TiN(100) (bare) versus OH-terminated a-SiO2 at 4.1 per nm², initial uptake of bis(tert-butylimido)bis(dimethylamido)molybdenum after the inhibitor butanal (100 Pa; a layer with a one-molecule gap in each cell wherever it stays), precursor at 10 Pa by transition-state theory on rev-vdW-DF2//r²SCAN+rVV10 (no better than guessing on published processes) (remark: this method missed its lab check on sticking probabilities; first steps on ideal surfaces, not a film's selectivity; one patch of a glass that a learned potential made; the limits are for a further step that takes 1 s or no time; the slab has a lower form; this approach missed its lab check on selectivity; uptake on SiO2 may be too high; uptake on TiN(100) is rough) => lower bound on log₁₀(r_TiN(100)/r_SiO2) at 350 °C -28.6, log10(r_TiN(100)/r_SiO2) upper bound (350 °C) -26.3